First-principles data

Task: estimate the r2SCAN+rVV10 result for wurtzite AlN with Mg on 6.25% of the cation sites and Mo on 2.08% of the cation sites (stress-free, one quasi-random Al44Mg3MoN48 cell, uniform polarization reversal through the layered hexagonal structure).
Answer: mean anion displacement relative to the cations 1.165 angstrom and effective charge of an anion over its travel -2.99 e

Q: What does DFT (PBEsol) give for the band of the Si-O stretch of O bonded to Hf and Si (mixed with the Hf-O stretch of O bonded to Hf and Si; the higher in wavenumber of 2 such; one mode per cell) at the reacting site after the step Hf-O-H* + SiMe3(NMe2) → Hf-O-SiMe3* + HNMe2 (earlier: HfCl4 binds at O-H and loses Cl as HCl, then H2O replaces the grafted group's Cl with OH, releasing HCl (three times)) on (101) surface of α-cristobalite SiO2 with 4.9 Q³ silanols/nm² (1.6 nm² cell) (remark: not checked against measurements; another conformer than in r2SCAN+rVV10; a dipole slope is far from the other methods'; the product may have lower forms; rough, from few k-points)?
A: The IR band intensity per simulation cell (sum over both field directions parallel to the surface) is 230 km/mol.

Q: What does DD-r2SCAN + one-dimensional multiphonon theory with HSE06 coupling give for the (H_i + Ge_Si) complex in β-N4Si3 (P6_3/m, no. 176) (net spin 1 μB at charge -2 and 0 μB at charge -3, in a metastable form at charge -3) (remark: it has rearranged away from the named sites; one charge is never the lowest (negative U); the pair isn't bound at some charges; the repulsion is overstated; depends on where the coupling is taken; such values missed their lab check badly, and real capture can be far faster)?
A: The direct multiphonon-emission cross section for conduction-band electron capture at 300 K, q = -2 is 4e-21 cm².

Q: What does HSE06 ΔSCF on r2SCAN+rVV10 geometries give for a C atom (bonded to H, N and 2 C; one of 2 alike) of intact adsorbed SiH3(NiPr2) on bare monoclinic ZrO2(-111) (coverage 0.75 per nm²) (remark: not checked against measurements)?
A: The core-level C 1s binding-energy shift (relative to C bonded to H, N and 2 C in gaseous SiH3(NiPr2)) is -1.09 eV.

Q: What does r2SCAN meta-GGA give for a Zn atom (bonded to 4 O; to 5 O without the defect; 2.47 Å from the defect) at an O vacancy holding one H (charge -1; as H on metal; the missing O was bonded to 2 In and 2 Zn; nearest metals Zn at 1.7 Å, Zn at 1.9 Å, In at 2.4 Å, Zn at 2.5 Å and Ga at 3.2 Å) in amorphous mixed oxide of indium, gallium and zinc in the atomic proportions 3:1:1 (remark: such values missed their lab check; a learned potential made the glass; it may ionize in a larger cell; metals trap two of the electrons, and in HSE06 such forms are almost never as stable as charge +1; includes a lasting rearrangement of the glass)?
A: The ⁶⁷Zn C_Q is 8.9 MHz and the quadrupolar asymmetry parameter ηQ is 0.86.

Task: estimate the transition-state theory on r2SCAN+rVV10 result for a single Co adatom on Al(110) (remark: this method missed its lab check on barriers; the adatom is metastable, as it's lower once it enters or rearranges the surface).
Answer: Γ_hop per path in the easiest direction at 25 °C 7.2 s⁻¹, Γ_hop per path in the easiest direction at 100 °C 1800 s⁻¹, Γ_hop per path in the easiest direction at 250 °C 980000 s⁻¹ and Γ_hop per path in the easiest direction at 400 °C 3.2e+07 s⁻¹

Task: estimate the RPBE on r2SCAN geometries result for interstitially incorporated Be in amorphous Ir45Ta55 (relaxed from the largest voids, mean over sites) (remark: not checked against measurements; a learned potential made the glass).
Answer: solution energy with respect to elemental bulk Be -0.74 eV and E_sol at the TS of the minimum-barrier hop (vs. bulk Be) 0.48 eV

Task: estimate the HSE06 ΔSCF on r2SCAN+rVV10 geometries result for a C atom (in C12H31MoN4; bonded to 3 H and N; C-N 1.46 Å; one of 3 alike) of reacted Mo(NtBu)2(NMe2)2 (turned into C12H31MoN4 (with H from the slab, on O)) on amorphous Al2O3 with 7.2 OH per nm² (coverage 0.45 per nm²) (remark: not checked against measurements; one small patch, and a learned potential made the glass; the surface is metastable, as it has a lower form; other products may be lower).
Answer: shift in C 1s binding energy relative to C bonded to 3 H and N in the gas-phase Mo(NtBu)2(NMe2)2 molecule -0.15 eV